DFT results

Q: What does transition-state theory on rev-vdW-DF2//r2SCAN+rVV10 give for the reaction [C6H6N]* + Ru(chd)(CO)3 → [C6H6N]Ru(chd)(CO)2* + CO (Ru(chd)(CO)3 = tricarbonyl(1,3-cyclohexadiene)ruthenium) at a full inhibitor layer of aniline (bound by aniline → C6H6N* + ½ H2; 4.5 per nm²) on clean (100) surface of TiN (1.78 nm² cell, gas at 10 Pa) (remark: not checked against measurements; from a constrained structure, not a true saddle; the final products' energy is unknown; with estimated vibrations)?
A: The log10 of the net rate per site in s⁻¹ at 150 °C, for this reaction in the absence of competing ones is -58.2, the log10 of the net rate per site in s⁻¹ at 250 °C, for this reaction in the absence of competing ones is -47.7 and the log10 of the net rate per site in s⁻¹ at 350 °C, for this reaction in the absence of competing ones is -40.4.

Q: What does rev-vdW-DF2//r2SCAN+rVV10 give for dimethylbis(methylcyclopentadienyl)hafnium adsorbed on clean C54-TiSi₂(001) surface (1.57 nm² cell) (remark: not checked against measurements; includes a rearrangement of the surface; the slab has a lower form)?
A: The molecular adsorption energy (negative if bound) is -1.52 eV.

Task: estimate the r2SCAN+rVV10 result for the reaction [C6H6N]* + Ru(tmm)(CO)3 → [C6H6N]Ru(tmm)(CO)2* + CO (Ru(tmm)(CO)3 = tricarbonyl(trimethylenemethane)ruthenium) at a full inhibitor layer of aniline (bound by aniline → C6H6N* + ½ H2; 3.0 per nm²), less one molecule per cell, on bare Rh(111) (0.99 nm² cell) (remark: not checked against measurements; r2SCAN+rVV10's magnetism here may be an artefact).
Answer: ΔEr for forming the adsorbed products from the non-interacting reactants -1.65 eV and reaction energy from the separated reactants to the separated products 0.21 eV

Q: What does transition-state theory on rev-vdW-DF2//r2SCAN+rVV10 give for the reaction [C2H5S2]* + HfCl4 → Cl* + [C2H5S2]HfCl3 at a full inhibitor layer of 1,2-ethanedithiol (bound by ethanedithiol + OH* → C2H5S2* + H2O; 3.3 per nm²) on amorphous HfO2 with 6.7 OH per nm² (1.19 nm² cell, gas at 10 Pa) (remark: not checked against measurements; an unconfirmed saddle; one patch of a glass that a learned potential made; the separated products may be too high; with estimated vibrations)?
A: The log10 of the net rate per site in s⁻¹ at 150 °C, for this reaction in the absence of competing ones is 3.8, the log10 of the net rate per site in s⁻¹ at 250 °C, for this reaction in the absence of competing ones is 3.0 and the log10 of the net rate per site in s⁻¹ at 350 °C, for this reaction in the absence of competing ones is 2.4.

Q: What does ωB97M-V//r2SCAN+rVV10 give for the reaction Ru(acac)(CO)2* + H2 → RuH(CO)2* + Hacac on amorphous Ta2O5 with 4.7 OH per nm², carrying the product of O-H* + Ru(acac)2(CO)2 → O-Ru(acac)(CO)2* + Hacac (1.27 nm² cell) (remark: not checked against measurements; one patch of a glass that a learned potential made; the precursor's own reaction is doubtful; the reference surface relaxed to a lower form; the slab has a lower form)?
A: The ΔEr for forming the adsorbed products from the non-interacting reactants is 0.18 eV, the reaction energy from the separated reactants to the separated products is 0.98 eV and the E_des of the gaseous product is 0.80 eV.

Q: What does optB88-vdW//r2SCAN+rVV10 give for the reaction Mo(C6H6)* + H2 → MoH(C6H6·H)* on amorphous WO3 with 4.1 OH per nm² (a model of tungsten's native oxide), carrying the product of Mo(C6H6)2 → Mo(C6H6)* + C6H6 (1.46 nm² cell) (remark: not checked against measurements; one patch of a glass that a learned potential made; the path runs on past a lower product; the precursor's own reaction is doubtful; the reference surface relaxed to a lower form; the surface rearranged as it relaxed)?
A: The ΔEr for forming the adsorbed products from the non-interacting reactants is 0.88 eV.

Q: What does transition-state theory on rev-vdW-DF2//r2SCAN+rVV10 give for the reaction O-H* + Ru(EtCp)2 → O-Ru(EtCp)* + EtCpH (Ru(EtCp)2 = bis(ethylcyclopentadienyl)ruthenium) at a full inhibitor layer of (dimethylamino)dimethyl(octyl)silane (bound by SiMe2(nOct)(NMe2) + H* → SiC10H23* + C2H7N; 2.8 per nm²), less one molecule per cell, on amorphous SiO2 with 4.1 OH per nm² (1.45 nm² cell, gas at 10 Pa) (remark: not checked against measurements; one patch of a glass that a learned potential made; the reference layer relaxed to a lower form; the separated products may be too high; the slab has a lower form; with estimated vibrations)?
A: The activation energy from the local Arrhenius slope for gaseous product desorption at 250 °C is 0.87 eV and the common logarithm of k_des in s⁻¹ for the volatile product at 250 °C is 12.1.

Q: What does transition-state theory on rev-vdW-DF2//r2SCAN+rVV10 give for the reaction Ru(tmm)(CO)3 → Ru(tmm)(CO)2* + CO* (Ru(tmm)(CO)3 = tricarbonyl(trimethylenemethane)ruthenium) at a full inhibitor layer of butylphosphonic acid (bound by BuPO3H2 → PC4H10O3* + ½ H2; 5.4 per nm²) on pristine Cu(111) (1.48 nm² cell, gas at 10 Pa) (remark: not checked against measurements; a higher saddle may lie on the way; a surface atom is drawn up, over an unknown barrier; an unconfirmed saddle; the inhibitors move aside, over an unknown barrier; with estimated vibrations)?
A: The lg(k/s⁻¹) for the reaction starting from the adsorbed state, 250 °C is -17.2.

Task: estimate the transition-state theory on r2SCAN+rVV10 result for the reaction O-H* + Hf(NEtMe)4 → O-Hf(NEtMe)3* + HNEtMe (Hf(NEtMe)4 = tetrakis(ethylmethylamido)hafnium) on a-InGaZnO₄ slab with 6.9 surface OH per nm² (2.33 nm² cell, gas at 10 Pa) (remark: this method missed its lab check on sticking probabilities; one patch of a glass that a learned potential made; other bonds change too; the slab has a lower form).
Answer: log10 of the reverse rate constant in s⁻¹ at 250 °C 7.1 and log10 of the probability of reaction per gas-surface collision at 250 °C 0.0

Q: What does transition-state theory on optB88-vdW//r2SCAN+rVV10 give for the reaction C3H9Si* → CH3* + C2H6Si* at a full inhibitor layer of chlorotrimethylsilane (bound by SiMe3Cl → SiC3H9* + Cl*; 2.0 per nm²) on bare Mo(110) (1.54 nm² cell) (remark: r2SCAN+rVV10 missed its lab check on layers' densities and losses; faster ways of decomposing weren't searched; the product can fall back, so it assumes a further step that takes 1 s; the products may lie far above their lowest places; with estimated vibrations)?
A: The log10 of the net rate per site in s⁻¹ at 150 °C, for this reaction in the absence of competing ones is -0.7, the log10 of the net rate per site in s⁻¹ at 250 °C, for this reaction in the absence of competing ones is -0.6, the log10 of the net rate per site in s⁻¹ at 350 °C, for this reaction in the absence of competing ones is -0.6 and the log10 of the net rate per site in s⁻¹ at 450 °C, for this reaction in the absence of competing ones is -0.6.

Task: estimate the rev-vdW-DF2//r2SCAN+rVV10 result for the reaction N-H* + MoO2Cl2 → N-MoO2Cl* + HCl at a full inhibitor layer of octylphosphonic acid (bound by OctPO3H2 + NH2* → PC8H18O3* + NH3; 4.3 per nm²), less one molecule per cell, on a-Si₃N₄ with 4.3 NH₂/nm² and 4.3 NH/nm² (1.16 nm² cell) (remark: not checked against measurements; its edge-sharing tetrahedra may be unusually reactive; one patch of a glass that a learned potential made; the reference layer relaxed to a lower form; the slab has a lower form).
Answer: ΔEr for forming the adsorbed products from the non-interacting reactants 0.39 eV

Task: estimate the r2SCAN+rVV10 result for the reaction [C6H17N2Si]* + HfCp2Me2 → Me* + [C6H17N2Si]Hf(C5H5)2Me* (HfCp2Me2 = bis(cyclopentadienyl)dimethylhafnium) at a full inhibitor layer of bis(dimethylamino)dimethylsilane (bound by SiMe2(NMe2)2 → SiC6H17N2* + ½ H2; 1.9 per nm²) on pristine Ru(0001) (1.57 nm² cell) (remark: an unconfirmed saddle).
Answer: dTS(Hf–N), reacting atoms 2.55 angstrom, dTS(Hf–C), reacting atoms 3.05 angstrom and dTS(C–Ru), reacting atoms 2.50 angstrom

Q: What does optB88-vdW//r2SCAN+rVV10 give for the reaction RuCp2 → C10H9Ru* + H* (by C-H scission; RuCp2 = bis(cyclopentadienyl)ruthenium) on bare NiSi(010) slab cut from the Pnma cell with b as its shortest edge (1.13 nm² cell) (remark: r2SCAN+rVV10 missed its lab check on barriers; a higher saddle may lie on the way; crowded by its periodic images; the adsorbed molecule has a nearly broken bond; the slab has a lower form)?
A: The ΔE‡ (from the adsorbed state) is 1.47 eV.

Q: What does r2SCAN+rVV10 give for the reaction Ge-H* + Ru(tmm)(CO)3 → Ge-Ru(CO)3(tmm·H)* (Ru(tmm)(CO)3 = tricarbonyl(trimethylenemethane)ruthenium) on Si₀.₅Ge₀.₅(100) with OH on the Si end and H on the Ge end of each dimer, placed on alternate sides of the row (1.22 nm² cell) (remark: this method missed its lab check on barriers; one random arrangement of the alloy)?
A: The ΔE‡ (from the adsorbed state) is 1.68 eV and the transition-state level, with the zero of energy at the separated reactants is 1.05 eV.

Task: estimate the r2SCAN+rVV10 result for the reaction WF5* + H2 → WHF4* + HF on disordered RuO2 layer on Ru(0001), with 3.8 OH per nm² (a model of ruthenium's native oxide), carrying the product of WF6 → WF5* + F* (with further changes of bonds) (1.57 nm² cell) (remark: one patch of a glass that a learned potential made; the precursor's own reaction is doubtful).
Answer: zero-point energy correction to the transition-state energy relative to the separated reactants 0.14 eV

Task: estimate the RPBE//r2SCAN+rVV10 result for the reaction RuCpEt(CO)2 → Ru(C5H5)(CO)2* + Et* (RuCpEt(CO)2 = dicarbonyl(cyclopentadienyl)(ethyl)ruthenium) on pristine Co(0001) (0.84 nm² cell) (remark: r2SCAN+rVV10 missed its lab check on barriers; a lower path may exist; a structure isn't fully relaxed).
Answer: ΔE‡ (from the adsorbed state) 0.68 eV and transition-state level, with the zero of energy at the separated reactants 1.11 eV

Task: estimate the rev-vdW-DF2//r2SCAN+rVV10 result for the reaction [C4H9S]* + MoO2Cl2 → Cl* + [C4H9S]MoO2Cl at a full inhibitor layer of butanethiol (bound by BuSH → C4H9S* + ½ H2; 6.1 per nm²), less one molecule per cell, on pristine W(110) (1.48 nm² cell) (remark: not checked against measurements; the reference layer relaxed to a lower form; the top may be a constrained point on the way into the layer).
Answer: transition-state level, with the zero of energy at the separated reactants -0.13 eV

Task: estimate the transition-state theory on optB88-vdW//r2SCAN+rVV10 result for the reaction SiMe2(NMe2)2 → C6H17N2Si* + H* (by C-H scission, with the H going to the surface's N; SiMe2(NMe2)2 = bis(dimethylamino)dimethylsilane) on bare cubic TaN(100), distorted (1.54 nm² cell, gas at 10 Pa) (remark: r2SCAN+rVV10 missed its lab check on sticking probabilities; a structure isn't fully relaxed; its electronic state is in doubt; the ideal slab's distortion is peculiar to this cell; the product can fall back, so it assumes a further step that takes 1 s; with estimated vibrations).
Answer: log10 of the net rate per site in s⁻¹ at 150 °C, for this reaction in the absence of competing ones -3.0, log10 of the net rate per site in s⁻¹ at 250 °C, for this reaction in the absence of competing ones -2.2, log10 of the net rate per site in s⁻¹ at 350 °C, for this reaction in the absence of competing ones -2.3 and log10 of the net rate per site in s⁻¹ at 450 °C, for this reaction in the absence of competing ones -4.2

Task: estimate the transition-state theory on rev-vdW-DF2//r2SCAN+rVV10 result for (1-ethyl-1,4-cyclohexadiene)(ethylbenzene)ruthenium adsorbed on 4H-SiC(0001), with one OH on each top Si atom (0.98 nm² cell) (remark: not checked against measurements; crowded by its periodic images; on the hexagonally stacked one of this polytype's two terraces).
Answer: activation energy for molecular desorption from the Arrhenius equation at 250 °C 0.66 eV, base-10 logarithm of the rate constant for desorption of the intact molecule in s⁻¹ at 150 °C 10.2, base-10 logarithm of the rate constant for desorption of the intact molecule in s⁻¹ at 250 °C 11.7 and base-10 logarithm of the rate constant for desorption of the intact molecule in s⁻¹ at 350 °C 12.7

Q: What does ωB97M-V//r2SCAN+rVV10 give for the reaction Ru(cymene)(chd·H)* + H2 → Ru(chd·H)(H2)* + cymene (with the co-reactant's H-H bond parted) on O-Ru(cymene)(chd·H)*-decorated amorphous TiO₂ (4.1 OH per nm²), made by O-H* + Ru(cymene)(chd) → O-Ru(cymene)(chd·H)* (1.46 nm² cell) (remark: not checked against measurements; one patch of a glass that a learned potential made)?
A: The ΔEr for forming the adsorbed products from the non-interacting reactants is 0.58 eV, the reaction energy from the separated reactants to the separated products is 1.61 eV and the E_des of the gaseous product is 1.03 eV.

Task: estimate the r2SCAN+rVV10 result for the reaction Ru(EtCp)2 → C14H17Ru* + H* (by C-H scission, and then H2O leaves to the gas; Ru(EtCp)2 = bis(ethylcyclopentadienyl)ruthenium) at a full inhibitor layer of 3-hexyne (bound by hexyne + H* → C6H11*; 2.8 per nm²), less one molecule per cell, on OH-covered wurtzite CoO(0001) (5.7 bridging OH/nm²) as a model for the native oxide on Co (1.40 nm² cell) (remark: not checked against measurements).
Answer: transition-state level, with the zero of energy at the separated reactants 0.41 eV, ΔE‡ (from the adsorbed state) 1.34 eV, change in transition-state energy due to the inhibitor (inhibited − uninhibited, most favorable site on each) 0.31 eV, ΔEr for forming the adsorbed products from the non-interacting reactants 0.17 eV and reaction energy from the separated reactants to the separated products 1.21 eV

Task: estimate the rev-vdW-DF2//r2SCAN+rVV10 result for the reaction MoO2Cl2 → MoOCl2* + O* on Si(100)-(2×1), with one NH2 and one H on each dimer, and every NH2 on the same side of the row (1.18 nm² cell) (remark: r2SCAN+rVV10 missed its lab check on barriers; an approximate top, which may be no true saddle; its electronic state is in doubt).
Answer: ΔE‡ (from the adsorbed state) 0.71 eV and transition-state level, with the zero of energy at the separated reactants -0.37 eV

Q: What does r2SCAN+rVV10 give for H2 adsorbed on amorphous MoO3 with 4.1 OH per nm² (a model of molybdenum's native oxide), carrying the product of Mo(cht)(CO)3 → Mo(cht)(CO)2* + CO (1.46 nm² cell) (remark: one patch of a glass that a learned potential made; the precursor's own reaction is doubtful; the reference surface relaxed to a lower form)?
A: The closest H···O contact, H of the molecule to O of the surface is 2.67 angstrom and the net Bader charge of the adsorbed molecule is 0.00 e.